DFT results

r2SCAN+rVV10 gives one NO molecule on free-standing graphene with a six-atom hole (one ring) whose 6 rim atoms are replaced by O a zero-point contribution to the permeation TS energy with respect to the isolated gas-phase species of 0.035 eV.